Simulation summary

(101) surface of α-cristobalite SiO2 with 4.9 Q³ silanols/nm², band of the rock of CH3 bonded to C (mixed with the Si-O stretch of O bonded to Al and Si; the 2nd highest in wavenumber of 5 such; 3 modes per cell) at the reacting site after the step O-SiMe3* + [AlMe2(OiPr)]2 → O-Al2Me3(OiPr)2* + SiMe4 (earlier: SiMe3(NMe2) binds at O-H and loses NMe2 as HNMe2), computational cell 1.6 nm² in area | PBEsol (remark: not checked against measurements; the product may have lower forms; rough, from few k-points) | infrared intensity per cell, sum of the two in-plane polarizations 350 km/mol
non-crystalline Ga-Zn oxide of metal composition Ga:Zn = 1:5, Ga atom (bonded to 4 O; to 5 O without the defect; 3.40 Å from the defect) at interstitial H (charge +1; as a hydroxyl; nearest metals Zn at 2.6 Å, Zn at 2.6 Å, Zn at 2.7 Å, Zn at 3.1 Å and Ga at 3.4 Å) | r2SCAN (remark: not checked against measurements; a learned potential made the glass; includes a lasting rearrangement of the glass; without the cell's charged background, about 0.2 eV higher per unit of positive charge; with the core hole its sign may differ) | Ga 1s binding energy shift in the initial-state approximation, relative to the Ga mean in the pristine film 0.32 eV | initial-state Ga 1s core-level binding energy shift relative to the same atom in the defect-free structure 0.17 eV
bare GaN(10-10), gain peak (mostly the antisymmetric C-H stretch of CH3 bonded to N; the highest in wavenumber of 3 such) in the infrared difference spectrum (after less before, reacting groups only, field normal to the surface, 20 cm-1 line width) of the step Hf(NMe2)4 → Hf(NMe2)3* + NMe2*, 1.0 nm² cell | r²SCAN+rVV10 (remark: the product may have lower forms) | vibrational frequency in the harmonic approximation 3063 cm^-1
a-InGaZnO (In:Ga:Zn = 1:3:6), Zn atom (bonded to 4 O; to 5 O without the defect; 2.08 Å from the defect) at an O vacancy (charge 0; the missing O was bonded to 1 In, 1 Ga and 2 Zn; nearest metals In at 1.6 Å, Ga at 1.9 Å, Zn at 2.1 Å, Zn at 2.1 Å and Zn at 3.5 Å) | HSE06 on r²SCAN geometries (remark: such values missed their lab check; a learned potential made the glass) | ⁶⁷Zn C_Q -18.2 MHz
Al-terminated Ni2Al3(10-11) surface with adsorbed Al(CH3CH(CH2)CH3)F | r²SCAN+rVV10//rev-vdW-DF2 (remark: the same calculation in rev-vdW-DF2 missed its lab check) | E_f (vs. Al(s), CH4(g), HF(g), H2(g)) 0.06 eV
adsorbate-free Ge(001)-(2×1), reaction InCH3(g) → InCH3* (adsorption of a growth species), slab model with a 2.56 nm² lateral cell | RPBE//r²SCAN+rVV10 (remark: not checked against measurements) | adsorption energy (negative values indicate binding) -1.11 eV
Ge-for-Ga substitution at the (21-30) 180° domain wall of wurtzite-structure GaN, IDB* structure, kink-kink separation 2.5 cells, kink-mediated wall motion using the existing kinks, defect charge state q = +1, areal density 1/(87 Å²) on the wall | PBEsol on r²SCAN+rVV10 geometries (remark: not checked against measurements; uncorrected for its images' field, which can attract the wall) | domain-wall binding energy of the defect (positive = bound) 0.099 eV | magnitude of the energy change of the defect from one domain to the other 0.000 eV
hydroxylated m-HfO2(001) surface at a bridging OH coverage of 7.6 nm⁻², band of the bend of OH bonded to two Hf (the 2nd highest in wavenumber of 3 such; 4 modes per cell), computational cell 1.1 nm² in area | PBEsol (remark: not checked against measurements; rough, from few k-points) | infrared intensity per cell, sum of the two in-plane polarizations 160 km/mol
ordered Mg0.5Zn0.5O [Pmc21], Nb-on-Mg substitution (NbMg), chemically ordered alloy | DD-RSH-CAM (remark: a further charge may be stable) | highest stable charge state 3 e | q_min (lowest stable charge state) 0.00 e
surface reaction H2O(ad) → OH(ad) + H(ad) on ethylbenzene-modified Mo(321) (1.2 molecules nm⁻²), 1.67 nm² cell, PhEt: ethylbenzene | RPBE//rev-vdW-DF2 (remark: any barrier to entering the layer is left out) | transition-state energy relative to the gas-phase reactant 0.30 eV
InAl7N8 [Cm], interstitial O, an ordered alloy | DD-RSH-CAM (remark: a lower state may be missing; this method missed its lab check on levels) | lattice relaxation energy for electron capture by the +1 charge state 1.30 eV | mean phonon energy ħω for electron capture at q = +1 87 meV | lower bound on the Huang–Rhys factor S for electron capture in charge state +1 15.0 | classical activation energy for non-radiative electron capture by a centre of charge +1 0.97 eV
hydroxylated (-111) surface of monoclinic ZrO2 with 4.5 bridging OH groups per nm², Se atom (in HSe; bonded to H, and to Zr of the surface; accepting 2 H bonds from O) of reacted H2Se (split into HSe (on Zr) and H (on O)), areal coverage of 0.75 per square nanometer | r²SCAN+rVV10 (remark: other products may be lower) | Se-H bond distance 1.47 Å | adsorbate–substrate bond distance d(Se–Zr) 2.77 Å | closest H···acceptor contact distance in hydrogen bonds received from O–H groups 2.27 Å | height above the topmost non-hydrogen atom of the adsorbate-free surface 1.1 Å